Calculated properties

r2SCAN on r2SCAN+rVV10 geometries run on Ir(111) slab with a p(2×2) array of O adatoms in threefold fcc positions (¼ monolayer), surface Ir atom (bonded to 9 Ir, and to Cl of the adsorbate; 1.2 Å below the adsorbate-free surface's top heavy atom) beside intact adsorbed AlCl3, coverage 0.98 per nm² finished: Bader atomic charge q(Ir) in the electronic ground state = 0.08 e, net Bader charge of the core-ionized iridium atom, core-hole charge included = -0.09 e